First-principles data

PW91 predicts that a neutral vacancy on the zinc sublattice (site 1 of 3) in magnesium zinc oxide MgZn5O6 (#146) (24 atoms per supercell) has a net spin magnetic moment per cell of 1.953 Bohr magnetons and a largest atomic spin magnetic moment of 0.357 Bohr magnetons.
DFT (PBE) predicts that copper on the cobalt site (next to 8 Co and 4 Ta) in ordered Ta0.5Nb0.5Co3 (#123) (dopant: Cu, 8.33%) has a net spin magnetic moment per cell of 0.058 Bohr magnetons and a largest atomic spin magnetic moment of 0.009 Bohr magnetons.
rSCAN predicts that phosphorus on the oxygen site (next to 2 Al and 1 Sn) in gallium aluminum tin oxide Ga2Al2SnO8 (#12) (dopant: P, 6.25%) (remark: doubtful) has a net spin magnetic moment per cell of 1 Bohr magnetons.
PBEsol+D3 predicts that strontium on the rubidium site in cubic perovskite rubidium magnesium fluoride (dopant: Sr, 25%) (remark: doubtful) has a net spin magnetic moment per cell of 0.343 Bohr magnetons and a largest atomic spin magnetic moment of 0.037 Bohr magnetons.
r2SCAN meta-GGA predicts that As substituting for C in 2H-SiC (P63mc) (1 in 24) (remark: doubtful) has a net spin magnetic moment per cell of 0.249 Bohr magnetons and a largest atomic spin magnetic moment of 0.004 Bohr magnetons.
DFT-LDA predicts that a neutral vacancy on the gallium sublattice in gallium aluminum oxide GaAlO3 (#148) (40 atoms per supercell) has a net spin magnetic moment per cell of 3 Bohr magnetons and a largest atomic spin magnetic moment of 0.415 Bohr magnetons.
DFT (PBEsol) predicts that bromine on the tellurium site (site 1 of 2) in ordered W0.25Mo0.75Se1.5Te0.5 (#156) (1 out of 6) (remark: doubtful) has a net spin magnetic moment per cell of 0.116 Bohr magnetons and a largest atomic spin magnetic moment of 0.026 Bohr magnetons.
DFT-LDA gives a neutral N interstitial in Ge2SiN4 (Cc) (28-atom cell) a net spin magnetic moment per cell of 1 Bohr magnetons and a largest atomic spin magnetic moment of 0.463 Bohr magnetons.
DFT (PBEsol) predicts that S substituting for Br in Na3OBr (Pm-3m) (14.3% S) has a net spin magnetic moment per cell of 1 Bohr magnetons and a largest atomic spin magnetic moment of 0.220 Bohr magnetons.
PW91 gives V substituting for Cd (site 1 of 4) in Cd4SeTe3 (R3m) (25% V) a net spin magnetic moment per cell of 2.959 Bohr magnetons and a largest atomic spin magnetic moment of 2.780 Bohr magnetons.
PW91 gives a neutral vacancy on the indium sublattice in ordered In0.5Ga0.5AlO3 (#146) (40 atoms per supercell) a net spin magnetic moment per cell of 3 Bohr magnetons and a largest atomic spin magnetic moment of 0.552 Bohr magnetons.
DFT-LDA gives a neutral Li interstitial in CuAlTi2O6 (R3) (40-atom cell) a net spin magnetic moment per cell of 0.946 Bohr magnetons and a largest atomic spin magnetic moment of 0.187 Bohr magnetons.
DFT (PBEsol) predicts that antimony on the selenium site in a sheet of ordered InSe0.5S0.5 (dopant: Sb, 11.1%) has a net spin magnetic moment per cell of 1 Bohr magnetons and a largest atomic spin magnetic moment of 0.193 Bohr magnetons.
DFT (PBE) predicts that a neutral H interstitial in Si3Ge2Sn (P3m1) (24-atom cell) (remark: doubtful) has a net spin magnetic moment per cell of 0.221 Bohr magnetons and a largest atomic spin magnetic moment of 0.048 Bohr magnetons.
r2SCAN meta-GGA predicts that N substituting for O (next to 1 Ti) in Ba2ZrTiO6 (P4mm) (1 in 24) has a net spin magnetic moment per cell of 1 Bohr magnetons and a largest atomic spin magnetic moment of 0.580 Bohr magnetons.
HSEsol gives a neutral vacancy on the copper sublattice in thallium copper zirconium nitride TlCuZrN2 (#115) (40 atoms per supercell) (remark: doubtful) a net spin magnetic moment per cell of 0.250 Bohr magnetons and a largest atomic spin magnetic moment of 0.033 Bohr magnetons.